DFT results

Formula & Symmetry & Case & Functional & Remark & Result \\
\hline
PtS2Cl2 & #12 & +0.8% uniaxial strain along [010] & DD-PBE0 & - & calculated VBM–CBM gap 1.3 eV \\
MgTeO4 & #82 & - & rev-vdW-DF2 & - & calculated VBM–CBM gap 3.1 eV \\
GeSi6C & R3m & +0.8% uniaxial strain along [1-100] & BEEF-vdW & - & cell volume per atom 19 Å³/atom \\
Sb4SSeTe4 & #6 & - & PET-OMAD-S+D3(BJ) (machine-learned potential) & without LO-TO splitting & highest phonon wavenumber at q = 0 (without LO–TO splitting) 207 1/cm \\
InAsO4 & #63 & - & r²SCAN & - & density 5.360 g/cm³; avg. NN distance rNN 1.753 Å; lattice parameter a 5.587 Å; length of lattice vector b 8.201 Å; unit-cell parameter c 6.862 Å \\
CsAg2Br3 & #71 & - & GGA-PBEsol & - & CBM effective mass 0.26 m_e \\
HgP2 & P63/mmc & at 8 GPa & TASK & - & average DOS within approximately ±0.2 eV of the Fermi level 0.130 states/eV per atom \\
Cs5H3F2 & #12 & - & GGA-PBEsol & without LO-TO splitting & highest phonon wavenumber at q = 0 (without LO–TO splitting) 661 1/cm \\
WO3 & Pm-3m & +2.25% shear strain between [001] and [110] & CHGNet 0.3.0 (machine-learned potential) & without LO-TO splitting & highest phonon wavenumber at q = 0 (without LO–TO splitting) 507 1/cm \\
TiCo5 & Cmmm & - & GGA-PBEsol & - & average DOS within approximately ±0.2 eV of the Fermi level 0.967 states/eV per atom; spin polarisation near the Fermi level -45.31 %; shear modulus (VRH average) 105.1 GPa; isotropic Young's modulus in the Voigt–Reuss–Hill (VRH) scheme 272.4 GPa; maximum site-projected spin moment 1.352 μ_B; VRH Poisson's ratio 0.295 \\
Ag4SnSb & C2/m & - & GGA-PBEsol & - & formation energy 0.0 eV per atom \\
InSn & #12 & - & WC & - & average DOS within approximately ±0.2 eV of the Fermi level 0.457 states/eV per atom; avg. Fermi velocity vF 13.12 10⁵ m/s \\
Mg4NbPN6 & Cm & - & RS-DDH & - & calculated VBM–CBM gap 4.0 eV \\
CsLaTi2O6 & C2/m & - & LDA & - & calculated lowest direct band-gap energy E_dir 3.304 eV \\
Na2CuGaF6 & #12 & - & r²SCAN+D4 & - & mean high-frequency relative permittivity 2.109; direction-averaged n(0) 1.452 \\
BaSrS2O8 & #148 & at 15 GPa & GGA-PBEsol & - & lowest ω_opt(Γ) (< 0 if imaginary) -69.56 1/cm \\